First-principles data

| Crystal | Space group | Case | Method | Remark | Result |
|---|---|---|---|---|---|
| WVO₄ | Cmmm | spins alternating (010) planes | HSE06 hybrid DFT | - | highest spin moment of any atom 1.453 μB |
| ScTeCl | - | sheet | DFT (PBE) | doubtful | ionisation energy 4.84 eV |